Calculated properties

Crystal  Symmetry  Functional  Result
monoclinic Ni4AlGe3  Cm, no. 8  DFT (r2SCAN)  bare Drude plasma energy 4.94 eV; unscreened plasma energy (minimum over polarisation directions) 3.73 eV; energy of the lowest plasmon mode 18.50 eV; plasmonic quality factor −ε1/ε2 at 633 nm 0.05; absorptance averaged over the solar spectrum in the opaque limit 43 %; daylight transmission at 10 nm thickness 30 %
trigonal Ir2Pt  P-3m1, no. 164  DFT (r2SCAN)  bare Drude plasma energy 8.42 eV; unscreened plasma energy (minimum over polarisation directions) 7.78 eV; plasmonic quality factor −ε1/ε2 at 633 nm 0.96; absorptance averaged over the solar spectrum in the opaque limit 19 %; daylight transmission at 10 nm thickness 12 %; width of the hyperbolic frequency range 0.00 eV
hexagonal Cr2As  P-62m, no. 189  DFT (r2SCAN)  bare Drude plasma energy 2.99 eV; unscreened plasma energy (minimum over polarisation directions) 1.57 eV; energy of the lowest plasmon mode 19.68 eV; absorptance averaged over the solar spectrum in the opaque limit 52 %; daylight transmission at 10 nm thickness 29 %; width of the hyperbolic frequency range 0.14 eV
Ca5Pd2Bi  I4/mcm  DFT (r2SCAN)  bare Drude plasma energy 2.30 eV; unscreened plasma energy (minimum over polarisation directions) 1.91 eV; energy of the lowest plasmon mode 10.47 eV; absorptance averaged over the solar spectrum in the opaque limit 51 %; daylight transmission at 10 nm thickness 41 %; width of the hyperbolic frequency range 0.00 eV
orthorhombic ScZr2NiCu2Ga3  Amm2, no. 38  DFT (r2SCAN)  bare Drude plasma energy 2.90 eV; unscreened plasma energy (minimum over polarisation directions) 2.19 eV; energy of the lowest plasmon mode 15.25 eV; absorptance averaged over the solar spectrum in the opaque limit 45 %; daylight transmission at 10 nm thickness 23 %; width of the hyperbolic frequency range 0.00 eV
trigonal Pt3Cu2Ag  P-3m1, no. 164  DFT (r2SCAN)  bare Drude plasma energy 6.99 eV; unscreened plasma energy (minimum over polarisation directions) 5.00 eV; energy of the lowest plasmon mode 23.48 eV; plasmonic quality factor −ε1/ε2 at 633 nm 0.62; absorptance averaged over the solar spectrum in the opaque limit 29 %; daylight transmission at 10 nm thickness 26 %
hexagonal Ti3Ni2IrAl3  P-62m, no. 189  DFT (r2SCAN)  bare Drude plasma energy 2.23 eV; unscreened plasma energy (minimum over polarisation directions) 1.30 eV; energy of the lowest plasmon mode 17.60 eV; absorptance averaged over the solar spectrum in the opaque limit 45 %; daylight transmission at 10 nm thickness 18 %; width of the hyperbolic frequency range 0.00 eV
orthorhombic Ti3Cu3Ga2  Pmmm, no. 47  DFT (r2SCAN)  bare Drude plasma energy 3.75 eV; unscreened plasma energy (minimum over polarisation directions) 3.36 eV; energy of the lowest plasmon mode 15.46 eV; plasmonic quality factor −ε1/ε2 at 633 nm 0.01; absorptance averaged over the solar spectrum in the opaque limit 45 %; daylight transmission at 10 nm thickness 28 %
orthorhombic Mg3RhGa2  Immm, no. 71  DFT (r2SCAN)  bare Drude plasma energy 5.76 eV; unscreened plasma energy (minimum over polarisation directions) 5.13 eV; energy of the lowest plasmon mode 13.42 eV; plasmonic quality factor −ε1/ε2 at 633 nm 0.64; absorptance averaged over the solar spectrum in the opaque limit 35 %; daylight transmission at 10 nm thickness 36 %
Ta4In  C2/m  DFT (r2SCAN)  bare Drude plasma energy 3.09 eV; unscreened plasma energy (minimum over polarisation directions) 2.86 eV; energy of the lowest plasmon mode 19.90 eV; absorptance averaged over the solar spectrum in the opaque limit 41 %; daylight transmission at 10 nm thickness 19 %; width of the hyperbolic frequency range 0.00 eV
tetragonal BaRh2AsP  I4mm, no. 107  DFT (r2SCAN)  bare Drude plasma energy 4.04 eV; unscreened plasma energy (minimum over polarisation directions) 3.68 eV; energy of the lowest plasmon mode 13.33 eV; absorptance averaged over the solar spectrum in the opaque limit 53 %; daylight transmission at 10 nm thickness 39 %; width of the hyperbolic frequency range 0.00 eV
Pd8Ag2Al  C2/m  DFT (r2SCAN)  bare Drude plasma energy 4.19 eV; unscreened plasma energy (minimum over polarisation directions) 3.60 eV; plasmonic quality factor −ε1/ε2 at 633 nm 0.49; absorptance averaged over the solar spectrum in the opaque limit 33 %; daylight transmission at 10 nm thickness 25 %; width of the hyperbolic frequency range 0.00 eV